Relaxed structures from a DFT study of an As vacancy near the interface of pseudomorphic In0.5Al0.5As on In0.5Ga0.5As(001)

They can include metastable forms and reference structures, such as a clean host or a free molecule. Learned potentials proposed many of the starting structures, and made any amorphous part.

A periodic cell (Al48As191Ga48In96, charge -2, net moment 1 μB), relaxed in HSE06:
383
Lattice="11.8138 11.8138 0 -11.8138 11.8138 0 0 0 35.1779" pbc="T T T"
As -4.305 4.418 0.678
As 1.599 4.417 0.678
As -1.587 7.369 0.68
As 4.315 7.371 0.681
As -10.211 10.325 0.68
As -4.298 10.317 0.678
As 1.597 10.319 0.679
As 7.501 10.324 0.68
As -7.492 13.278 0.68
As -1.584 13.269 0.679
As 4.312 13.276 0.679
As 10.225 13.282 0.68
As -4.307 16.228 0.681
As 1.606 16.213 0.676
As -1.588 19.186 0.682
As 4.326 19.18 0.678
In 0.007 5.895 2.143
In -5.895 11.799 2.137
In 0.008 11.798 2.147
In 5.909 11.803 2.144
Ga -8.855 14.758 2.147
Ga -2.945 14.752 2.147
In -5.902 17.71 2.141
In 0.011 17.702 2.134
In 5.917 17.707 2.146
Ga -2.951 20.664 2.149
Ga 2.964 20.661 2.146
In 0.006 23.618 2.141
Ga -2.943 8.846 2.152
Ga 2.957 8.85 2.151
Ga 2.96 14.75 2.157
Ga 8.865 14.759 2.15
As -1.587 4.427 3.621
As 4.319 4.426 3.619
As -4.313 7.375 3.623
As 1.591 7.375 3.622
As -7.491 10.332 3.616
As -1.586 10.33 3.624
As 4.318 10.333 3.623
As 10.226 10.334 3.618
As -10.222 13.283 3.618
As -4.313 13.279 3.618
As 1.591 13.278 3.625
As 7.497 13.283 3.619
As -1.585 16.237 3.616
As 4.321 16.237 3.622
As -4.317 19.189 3.619
As 1.594 19.185 3.613
In 0.003 2.949 5.086
Ga -2.95 5.903 5.091
Ga 2.956 5.904 5.089
In -5.903 8.856 5.086
In 0.004 8.855 5.091
In 5.909 8.856 5.087
Ga -8.857 11.81 5.083
Ga -2.95 11.809 5.089
Ga 2.956 11.809 5.093
Ga 8.862 11.811 5.087
In -5.903 14.762 5.083
In 0.002 14.763 5.088
In 5.91 14.762 5.09
Ga -2.95 17.716 5.084
Ga 2.956 17.716 5.087
In 0.004 20.667 5.079
As -4.319 4.431 6.561
As 1.588 4.431 6.559
As -1.591 7.385 6.563
As 4.316 7.385 6.561
As -10.226 10.337 6.552
As -4.319 10.338 6.559
As 1.588 10.337 6.564
As 7.495 10.338 6.558
As -7.498 13.292 6.556
As -1.591 13.292 6.56
As 4.315 13.292 6.563
As 10.222 13.292 6.558
As -4.318 16.244 6.555
As 1.588 16.245 6.559
As -1.591 19.199 6.555
As 4.316 19.198 6.558
In 0 0.002 8.025
Ga -2.954 2.957 8.03
Ga 2.953 2.957 8.027
In -5.909 5.911 8.03
In 0 5.909 8.03
In 5.907 5.909 8.028
Ga -8.862 8.866 8.025
Ga -2.955 8.865 8.031
Ga 2.953 8.864 8.033
Ga 8.86 8.864 8.027
In -5.909 11.818 8.027
In -0.002 11.819 8.033
In 5.907 11.816 8.031
Ga -2.956 14.772 8.028
Ga 2.951 14.773 8.032
In -0.002 17.725 8.027
As -1.595 4.438 9.5
As 4.312 4.438 9.497
As -4.324 7.393 9.5
As 1.585 7.392 9.5
As -7.503 10.346 9.495
As -1.597 10.346 9.501
As 4.313 10.345 9.502
As 10.22 10.344 9.496
As -10.229 13.298 9.495
As -4.324 13.301 9.496
As 1.583 13.302 9.503
As 7.492 13.299 9.499
As -1.596 16.253 9.497
As 4.31 16.254 9.502
As -4.321 19.206 9.497
As 1.583 19.209 9.494
In -0.003 2.963 10.97
Ga -2.959 5.919 10.971
Ga 2.949 5.917 10.97
In -5.914 8.874 10.971
In -0.005 8.871 10.973
In 5.904 8.87 10.973
Ga -8.866 11.825 10.968
Ga -2.962 11.828 10.97
Ga 2.949 11.827 10.973
Ga 8.858 11.824 10.969
In -5.913 14.777 10.971
In -0.008 14.782 10.975
In 5.902 14.778 10.971
Ga -2.958 17.732 10.97
Ga 2.944 17.739 10.969
In -0.004 20.685 10.971
As -4.326 4.447 12.438
As 1.581 4.446 12.437
As -1.601 7.4 12.439
As 4.309 7.397 12.438
As -10.233 10.355 12.437
As -4.332 10.358 12.438
As 1.581 10.354 12.438
As 7.492 10.352 12.438
As -7.507 13.305 12.437
As -1.603 13.308 12.439
As 4.309 13.308 12.441
As 10.217 13.305 12.437
As -4.327 16.261 12.437
As 1.574 16.273 12.438
As -1.596 19.211 12.438
As 4.305 19.217 12.438
In -0.005 0.02 13.914
Ga -2.959 2.972 13.911
Ga 2.945 2.972 13.911
In -5.917 5.928 13.908
In -0.009 5.925 13.912
In 5.897 5.922 13.915
Ga -8.871 8.884 13.916
Ga -2.967 8.883 13.908
Ga 2.946 8.879 13.911
Ga 8.857 8.877 13.912
In -5.921 11.833 13.919
In -0.012 11.832 13.91
In 5.904 11.832 13.912
Ga -2.969 14.786 13.915
Ga 2.941 14.798 13.903
In -0.013 17.744 13.928
As 4.303 4.45 15.378
As -1.602 4.452 15.376
As -4.336 7.413 15.371
As 1.576 7.409 15.374
As -7.517 10.365 15.387
As -1.608 10.362 15.374
As 4.31 10.357 15.373
As 10.219 10.356 15.377
As -10.237 13.319 15.379
As -4.34 13.321 15.383
As 1.571 13.33 15.362
As 7.492 13.313 15.377
As -1.611 16.262 15.386
As 4.305 16.268 15.373
As -4.326 19.219 15.374
As 1.577 19.232 15.388
Ga -2.968 5.939 16.843
Ga -2.974 11.84 16.849
Ga 2.942 11.857 16.822
In 5.901 14.797 16.848
In -0.008 2.986 16.86
Ga 2.937 5.931 16.85
In -5.925 8.886 16.856
In -0.018 8.885 16.85
In 5.901 8.879 16.853
Ga 8.861 11.838 16.851
Ga -8.877 11.852 16.866
In -5.931 14.793 16.871
In -0.022 14.784 16.862
Ga -2.98 17.74 16.861
Ga 2.943 17.748 16.851
In -0.002 20.718 16.874
As -4.325 4.461 18.308
As 1.575 4.468 18.323
As -1.62 7.418 18.307
As 4.299 7.411 18.31
As -4.341 10.373 18.315
As 1.574 10.399 18.275
As 7.499 10.358 18.31
As -7.536 13.337 18.344
As -1.622 13.313 18.327
As 4.311 13.312 18.302
As 10.214 13.321 18.321
As -4.357 16.283 18.342
As 1.586 16.26 18.312
As -1.597 19.215 18.309
As 4.296 19.227 18.324
As -10.243 10.399 18.351
Al 2.938 8.932 19.729
Al -2.953 2.995 19.783
Al 2.922 3.012 19.828
In -5.91 5.937 19.794
In 5.834 5.923 19.842
In -0.024 5.95 19.796
Al -8.876 8.9 19.79
Al -2.981 8.895 19.781
Al 8.862 8.879 19.772
In -5.935 11.847 19.796
In -0.026 11.824 19.796
In 5.911 11.845 19.784
Al -2.995 14.79 19.789
Al 2.949 14.78 19.775
In -0.008 17.735 19.787
In 0.001 0.092 19.853
As -1.633 4.483 21.243
As -4.32 7.416 21.246
As 1.542 7.531 21.163
As 4.316 10.355 21.223
As 10.214 10.356 21.239
As 1.599 13.297 21.234
As 7.516 13.316 21.237
As -1.607 16.25 21.238
As 4.307 16.25 21.236
As -4.304 19.212 21.227
As 1.593 19.215 21.241
As 1.554 1.608 21.349
As 4.182 4.519 21.335
As -7.542 10.385 21.262
As -1.63 10.358 21.251
As -4.37 13.345 21.268
In -5.921 8.895 22.702
In 5.936 8.894 22.698
Al -2.997 11.833 22.697
Al 2.941 11.8 22.705
Al 8.881 11.847 22.712
Al -8.887 11.881 22.741
In -6.005 14.812 22.742
In -0.008 14.764 22.703
In 5.92 14.788 22.719
Al -2.965 17.726 22.702
Al 2.954 17.73 22.7
In -0.003 20.694 22.714
Al -2.91 6.001 22.757
Al 2.735 6.077 22.752
In -0.117 8.807 22.77
In -0.005 3.178 22.879
As 4.342 7.415 24.124
As 1.601 10.295 24.139
As -4.277 4.432 24.154
As -4.312 10.34 24.172
As -10.219 10.35 24.177
As 7.531 10.36 24.163
As -1.599 13.278 24.159
As 4.309 13.287 24.151
As 10.216 13.316 24.178
As -7.605 13.371 24.247
As -4.315 16.243 24.161
As 1.601 16.242 24.158
As -1.603 19.199 24.162
As 4.311 19.198 24.161
As -1.424 7.175 24.31
In 1.246 5.074 24.878
Al -2.882 8.761 25.515
In -0.005 0.021 25.641
In -5.88 5.896 25.608
In 5.877 5.895 25.616
Al 2.963 8.809 25.624
Al -8.857 8.859 25.623
Al 8.856 8.858 25.632
In -5.941 11.836 25.608
In 0.011 11.77 25.602
In 5.915 11.82 25.625
Al -2.955 14.756 25.615
Al 2.958 14.757 25.621
In 0 17.717 25.621
Al -2.889 3.007 25.68
Al 2.785 2.985 25.804
As -1.371 4.558 26.829
As 1.615 7.131 26.841
As -1.583 10.265 27.037
As 4.372 4.38 27.136
As -4.26 7.355 27.056
As -7.489 10.313 27.093
As 4.313 10.325 27.069
As 10.211 10.33 27.093
As -4.279 13.251 27.078
As 1.602 13.268 27.071
As 7.523 13.292 27.079
As -1.597 16.233 27.082
As 4.317 16.236 27.076
As -4.314 19.18 27.08
As 1.604 19.188 27.087
As -10.237 13.192 27.219
In 0.045 8.658 28.346
Al -2.835 5.808 28.4
In -0.078 3.002 28.465
Al 2.974 5.896 28.497
In -5.864 8.815 28.509
In 5.904 8.851 28.538
Al -2.914 11.752 28.51
Al 2.952 11.777 28.531
In 0.006 14.743 28.531
In 5.916 14.748 28.538
Al -2.951 17.71 28.544
Al 2.965 17.705 28.54
In 0.002 20.668 28.544
Al -8.845 11.741 28.601
Al 8.857 11.813 28.552
In -5.845 14.729 28.568
As -1.577 7.326 29.942
As 1.583 10.22 29.903
As -4.254 4.413 29.951
As 1.614 4.394 29.964
As 4.315 7.362 30
As -4.283 10.302 29.993
As 7.509 10.319 30.011
As -7.479 13.261 30.018
As -1.586 13.252 29.992
As 4.302 13.268 29.997
As 10.221 13.29 30.002
As -4.266 16.222 30.034
As 1.606 16.223 30.002
As -1.595 19.185 30.012
As 4.331 19.178 30.001
As -10.206 10.278 30.056
In -5.862 5.871 31.421
In 0.025 5.874 31.418
Al -2.913 8.812 31.42
Al 2.953 8.835 31.441
In 0.027 11.73 31.395
Al -8.857 14.753 31.445
In -11.809 11.812 31.453
In -5.879 11.779 31.459
In 5.907 11.8 31.46
Al -2.92 14.734 31.474
Al 2.961 14.743 31.462
Al 8.862 14.75 31.454
In -5.899 17.701 31.456
In 0.008 17.7 31.461
Al 2.975 20.626 31.49
Al -2.95 20.662 31.472
As -1.587 4.419 32.917
As 4.314 4.412 32.927
As -4.282 7.356 32.91
As 1.605 7.356 32.918
As -7.487 10.314 32.938
As -1.585 10.305 32.909
As 4.301 10.319 32.921
As 10.222 10.331 32.933
As 1.599 13.237 32.898
As -10.2 13.273 32.93
As -4.288 13.262 32.936
As 7.508 13.275 32.933
As -1.58 16.223 32.943
As 4.328 16.231 32.913
As -4.301 19.176 32.936
As 1.608 19.16 32.949
In 0.006 2.941 34.377
Al -2.937 5.887 34.385
Al 2.96 5.892 34.387
In -5.88 8.83 34.378
In 0.012 8.835 34.376
In 5.906 8.846 34.381
Al -8.848 11.797 34.391
Al -2.931 11.783 34.385
Al 2.957 11.794 34.388
Al 8.863 11.802 34.395
In -5.897 14.749 34.379
In 0.02 14.726 34.376
In 5.911 14.752 34.388
Al -2.944 17.703 34.397
Al 2.973 17.69 34.395
In 0.007 20.662 34.386

A periodic cell (Al48As191Ga48In96, charge -3), relaxed in HSE06:
383
Lattice="11.8138 11.8138 0 -11.8138 11.8138 0 0 0 35.1779" pbc="T T T"
As -4.305 4.418 0.679
As 1.6 4.416 0.676
As -1.586 7.369 0.679
As 4.315 7.37 0.68
As -10.21 10.326 0.681
As -4.298 10.316 0.68
As 1.597 10.317 0.679
As 7.501 10.322 0.682
As -7.491 13.279 0.679
As -1.584 13.267 0.683
As 4.313 13.276 0.683
As 10.226 13.283 0.679
As -4.307 16.226 0.681
As 1.606 16.213 0.686
As -1.587 19.187 0.685
As 4.327 19.182 0.682
In 0.008 5.894 2.14
Ga -8.85 8.849 2.146
Ga 2.958 8.848 2.15
In -5.896 11.799 2.135
In 0.009 11.795 2.146
In 5.91 11.802 2.144
Ga -8.854 14.758 2.144
Ga -2.945 14.751 2.147
Ga 8.866 14.758 2.148
In -5.902 17.709 2.139
In 0.009 17.703 2.137
In 5.918 17.706 2.146
In 0.006 23.619 2.139
Ga -2.942 8.844 2.151
Ga 2.962 14.75 2.16
Ga -2.95 20.664 2.15
As -1.587 4.426 3.621
As 4.319 4.426 3.619
As -4.312 7.373 3.623
As 1.591 7.374 3.621
As -7.491 10.332 3.617
As -1.586 10.328 3.625
As 4.318 10.331 3.623
As 10.226 10.334 3.619
As -10.221 13.283 3.617
As -4.314 13.278 3.619
As 1.591 13.277 3.627
As 7.498 13.282 3.62
As -1.586 16.236 3.618
As 4.323 16.237 3.625
As -4.317 19.188 3.62
As 1.594 19.186 3.615
In 0.003 2.949 5.085
Ga -2.949 5.902 5.09
Ga 2.956 5.903 5.088
In -5.903 8.855 5.086
In 0.004 8.853 5.091
In 5.909 8.855 5.088
Ga -8.857 11.811 5.083
Ga -2.95 11.808 5.088
Ga 2.956 11.807 5.094
Ga 8.862 11.811 5.087
In -5.904 14.761 5.082
In 0.002 14.761 5.088
In 5.912 14.761 5.092
Ga -2.951 17.715 5.085
Ga 2.957 17.716 5.088
In 0.003 20.668 5.08
As -4.317 4.43 6.562
As 1.588 4.43 6.559
As -1.591 7.383 6.563
As 4.315 7.383 6.561
As -10.226 10.338 6.553
As -4.319 10.336 6.56
As 1.588 10.335 6.564
As 7.495 10.337 6.559
As -7.498 13.291 6.556
As -1.592 13.29 6.56
As 4.316 13.29 6.564
As 10.223 13.292 6.559
As -4.32 16.243 6.556
As 1.588 16.244 6.559
As -1.591 19.198 6.556
As 4.316 19.199 6.558
In 0 0.002 8.027
Ga -2.953 2.957 8.031
Ga 2.952 2.956 8.028
In -5.908 5.91 8.03
In 0 5.908 8.032
In 5.906 5.907 8.029
Ga -8.862 8.866 8.025
Ga -2.955 8.863 8.031
Ga 2.952 8.862 8.033
Ga 8.86 8.863 8.028
In -5.909 11.817 8.027
In -0.002 11.816 8.033
In 5.907 11.815 8.033
Ga -2.957 14.77 8.027
Ga 2.951 14.771 8.032
In -0.002 17.724 8.028
As -1.594 4.437 9.501
As 4.312 4.436 9.498
As -4.324 7.392 9.5
As 1.584 7.39 9.501
As -7.504 10.346 9.495
As -1.597 10.344 9.501
As 4.312 10.343 9.502
As 10.22 10.344 9.497
As -10.23 13.298 9.496
As -4.325 13.3 9.496
As 1.582 13.3 9.501
As 7.492 13.298 9.5
As -1.598 16.252 9.495
As 4.311 16.253 9.5
As -4.322 19.205 9.497
As 1.583 19.21 9.493
In -0.003 2.962 10.974
Ga -2.959 5.918 10.973
Ga 2.948 5.915 10.973
In -5.914 8.873 10.971
In -0.006 8.869 10.975
In 5.903 8.867 10.975
Ga -8.866 11.825 10.97
Ga -2.963 11.826 10.97
Ga 2.948 11.824 10.973
Ga 8.858 11.824 10.971
In -5.914 14.775 10.974
In -0.011 14.779 10.973
In 5.902 14.778 10.973
Ga -2.96 17.73 10.971
Ga 2.946 17.739 10.967
In -0.004 20.685 10.973
As -4.326 4.446 12.439
As 1.581 4.445 12.44
As -1.601 7.397 12.441
As 4.309 7.394 12.44
As -10.233 10.356 12.438
As -4.332 10.358 12.437
As 1.58 10.352 12.439
As 7.491 10.351 12.435
As -7.508 13.304 12.439
As -1.605 13.305 12.438
As 4.308 13.305 12.438
As 10.217 13.304 12.439
As -4.328 16.26 12.437
As 1.572 16.272 12.429
As -1.597 19.209 12.436
As 4.305 19.217 12.437
In -0.004 0.022 13.92
Ga -2.96 2.972 13.915
Ga 2.943 2.97 13.918
In -5.917 5.929 13.911
In -0.009 5.923 13.919
In 5.895 5.919 13.92
Ga -8.87 8.884 13.916
Ga -2.968 8.882 13.91
Ga 2.944 8.875 13.915
Ga 8.856 8.876 13.912
In -5.921 11.831 13.922
In -0.015 11.828 13.913
In 5.903 11.83 13.913
Ga -2.97 14.783 13.915
Ga 2.936 14.796 13.896
In -0.011 17.743 13.924
As -1.602 4.45 15.38
As 4.301 4.447 15.383
As -4.336 7.414 15.373
As 1.576 7.406 15.38
As -7.518 10.365 15.388
As -1.608 10.356 15.375
As 4.31 10.354 15.372
As 10.217 10.355 15.375
As -10.239 13.32 15.385
As -4.341 13.32 15.384
As 1.571 13.328 15.357
As 7.489 13.311 15.375
As -1.604 16.258 15.378
As 4.294 16.269 15.362
As -4.325 19.218 15.372
As 1.575 19.232 15.383
Ga -2.969 5.939 16.85
Ga 2.938 11.853 16.821
In 5.886 14.796 16.835
Ga 2.939 17.749 16.85
In -0.011 2.986 16.876
Ga 2.934 5.926 16.864
In -5.926 8.885 16.86
In -0.023 8.877 16.86
In 5.9 8.877 16.856
Ga -2.975 11.838 16.85
Ga 8.862 11.838 16.854
Ga -8.878 11.851 16.874
In -5.934 14.789 16.88
In -0.02 14.781 16.862
Ga -2.97 17.738 16.853
In 0 20.721 16.873
As -4.348 4.461 18.287
As 1.573 4.465 18.337
As -1.613 7.405 18.32
As 4.303 7.407 18.312
As -4.34 10.372 18.316
As 1.576 10.394 18.273
As 7.498 10.357 18.308
As -1.614 13.306 18.324
As 4.305 13.311 18.295
As 10.208 13.316 18.324
As -4.339 16.277 18.328
As 1.585 16.26 18.311
As -1.592 19.213 18.302
As 4.289 19.227 18.321
As -10.251 10.403 18.352
As -7.542 13.338 18.352
Al 2.931 8.921 19.736
Al -2.98 2.999 19.766
In -5.916 5.937 19.792
In -0.031 5.927 19.837
In 5.858 5.918 19.827
Al -8.879 8.907 19.787
Al -2.98 8.89 19.783
Al 8.871 8.882 19.769
In -5.936 11.847 19.799
In -0.024 11.813 19.802
In 5.902 11.842 19.783
Al -2.985 14.785 19.786
Al 2.947 14.777 19.776
In -0.006 17.739 19.789
In 0.016 0.114 19.873
Al 2.905 2.998 19.855
As -1.679 4.457 21.226
As -4.334 7.422 21.242
As 1.564 7.51 21.178
As 4.316 10.349 21.221
As 10.213 10.363 21.233
As 1.6 13.29 21.235
As 7.504 13.311 21.229
As -1.602 16.248 21.238
As 4.302 16.248 21.235
As -4.291 19.214 21.219
As 1.591 19.222 21.242
As 4.223 4.513 21.312
As -1.617 10.339 21.256
As -7.553 10.394 21.262
As -4.353 13.338 21.262
As 1.502 1.649 21.387
Al -2.92 5.996 22.742
In -5.931 8.903 22.698
In 5.97 8.918 22.695
Al -2.987 11.822 22.693
Al 2.941 11.788 22.71
Al 8.869 11.844 22.717
Al -8.907 11.909 22.725
In -5.985 14.809 22.738
In -0.005 14.759 22.705
In 5.918 14.784 22.72
Al -2.958 17.729 22.703
Al 2.952 17.733 22.7
In -0.004 20.71 22.715
Al 2.86 6.106 22.759
In -0.109 8.774 22.787
In -0.07 3.27 22.987
As 4.406 7.467 24.134
As 1.606 10.28 24.145
As -4.286 4.43 24.154
As -4.307 10.335 24.168
As -10.22 10.368 24.176
As 7.542 10.366 24.173
As -1.594 13.27 24.161
As 4.306 13.281 24.152
As 10.169 13.306 24.167
As -7.572 13.355 24.238
As -4.302 16.243 24.163
As 1.602 16.241 24.158
As -1.597 19.205 24.163
As 4.306 19.203 24.162
As -1.443 7.156 24.316
In 1.442 4.914 24.658
Al -2.884 8.751 25.504
In -0.012 0.061 25.622
In -5.883 5.898 25.607
In 5.889 5.899 25.619
Al 2.954 8.78 25.643
Al -8.861 8.872 25.619
Al 8.866 8.866 25.64
In -5.926 11.829 25.603
In 0.012 11.752 25.604
In 5.908 11.81 25.631
Al -2.948 14.751 25.616
Al 2.957 14.751 25.623
In 0.003 17.72 25.62
Al -2.903 2.999 25.692
Al 2.885 3.001 25.812
As -1.415 4.579 26.836
As 1.581 7.071 26.785
As -1.578 10.245 27.041
As -4.267 7.354 27.061
As -7.492 10.322 27.093
As 4.304 10.317 27.074
As 10.224 10.347 27.091
As -4.267 13.245 27.083
As 1.601 13.259 27.072
As 7.505 13.284 27.09
As -1.591 16.233 27.085
As 4.313 16.236 27.078
As -4.298 19.183 27.088
As 1.605 19.194 27.087
As -10.223 13.223 27.198
As -7.388 16.202 27.18
In 0.076 8.621 28.316
In -0.084 3.027 28.436
Al -2.86 5.787 28.416
Al 2.965 5.91 28.469
In -5.87 8.817 28.502
In 5.905 8.85 28.537
Al -2.903 11.74 28.507
Al 2.95 11.769 28.538
In 0.01 14.738 28.53
In 5.906 14.745 28.544
Al -2.939 17.714 28.55
Al 2.963 17.707 28.54
In 0.005 20.679 28.541
Al -8.854 11.76 28.588
Al 8.857 11.816 28.554
In -5.808 14.73 28.592
As -1.58 7.327 29.932
As 1.577 10.21 29.904
As -4.278 4.408 29.974
As 1.618 4.399 29.954
As 4.312 7.362 29.996
As -4.283 10.299 29.992
As 7.512 10.317 30.014
As -1.582 13.248 29.996
As -7.474 13.264 30.017
As 4.294 13.266 30.006
As 10.226 13.301 29.993
As 1.606 16.222 30.005
As -1.585 19.192 30.017
As 4.326 19.182 30.003
As -10.203 10.287 30.055
As -4.239 16.227 30.056
In 0.001 0.005 31.444
In 0.022 5.874 31.402
Al -2.909 8.807 31.413
Al 2.956 8.835 31.438
In 0.03 11.723 31.393
Al -8.857 14.758 31.434
In -5.9 17.704 31.447
In 5.938 17.687 31.432
In -5.879 11.778 31.453
In 5.907 11.798 31.458
Al -2.904 14.731 31.486
Al 2.956 14.741 31.468
Al 8.861 14.746 31.454
In 0.011 17.702 31.462
Al 2.973 20.632 31.488
Al -2.948 20.663 31.474
As -1.586 4.42 32.914
As 4.315 4.413 32.924
As -4.282 7.356 32.912
As 1.605 7.352 32.914
As -7.486 10.315 32.94
As -1.586 10.303 32.91
As 4.302 10.319 32.924
As 10.224 10.335 32.934
As 1.596 13.233 32.904
As -10.198 13.275 32.925
As -4.286 13.259 32.937
As 7.508 13.271 32.936
As 4.319 16.23 32.925
As -4.299 19.174 32.937
As -1.57 16.224 32.954
As 1.61 19.163 32.953
In 0.007 2.942 34.369
Al -2.937 5.886 34.381
Al 2.96 5.892 34.382
In -5.88 8.83 34.376
In 0.013 8.832 34.37
In 5.908 8.845 34.379
Al -8.848 11.8 34.387
Al -2.93 11.781 34.385
Al 2.958 11.792 34.39
Al 8.863 11.801 34.397
In -5.896 14.749 34.373
In 0.026 14.724 34.383
In 5.911 14.751 34.386
Al -2.942 17.703 34.398
Al 2.97 17.691 34.402
In 0.007 20.664 34.384
